vacuum-separated ZrO₂ (011) slab containing 8 cation planes and constructed from the non-centrosymmetric orthorhombic structure (space group Pca2_1), polar axis c, 1×2 cell, with 1 × (F⁻ added on the positive face and O replaced by F on the negative face) per 76 Å² cell by one-shot HSE06 on r²SCAN+rVV10 orbitals and geometries (remark: not checked against measurements; it may have no barrier to the lower form; only metastable; the k-mesh can miss a band edge) → ionization energy (IE) of the surface toward which the polarization points 8.06 eV, ionization potential of the negatively polarized surface 7.87 eV, electron affinity (positive polarization face) 2.93 eV, χ (P⁻ surface) 2.73 eV, calculated Eg (counting any surface states) 5.1 eV
slab model of the monoclinic Hf₀.₅Zr₀.₅O₂ (1̄11) surface (P21/c, free-standing, 8 cation layers), Hf and Zr in alternate planes, with 4 × (O replaced by 2 F) on each face per 44 Å² cell by one-shot HSE06 on r²SCAN+rVV10 orbitals and geometries (remark: not checked against measurements; the k-mesh can miss a band edge) → depth of the valence band maximum below the higher of the two surface vacuum levels 10.68 eV, depth of the valence band maximum below the lower of the two surface vacuum levels 10.37 eV, electron affinity of the surface with the higher vacuum level 5.17 eV, χ (surface with lower E_vac) 4.86 eV, calculated Eg (counting any surface states) 5.5 eV
a free-standing (111) film of 2 cation layers cut from monoclinic (P21/c) HfO2, with 4 × (O replaced by 2 F) on each face per 49 Å² cell by r²SCAN+rVV10 (remark: the same calculation in HSE06 missed its lab check; it may have no barrier to the lower form; only metastable; the k-mesh can miss a band edge) → ionisation energy from the bulk band edge (mean of both faces) 10.15 eV
T-phase (P42/nmc) ZrO₂ (101) film with 6 layers of metal ions and vacuum on both sides, indexed on a 3.6 × 3.6 × 5.2 Å cell, bare, doped with 1 Si for Zr per 45 Å² cell, dopants in the second cation layer by r²SCAN+rVV10 (remark: not checked against measurements; the k-mesh can miss a band edge) → ionisation energy I for the face near the dopant sites 7.27 eV, VBM depth below the far-side vacuum level 7.15 eV, electron affinity χ on the dopant side 2.99 eV, χ (surface far from the dopants) 2.87 eV, calculated Eg (counting any surface states) 4.3 eV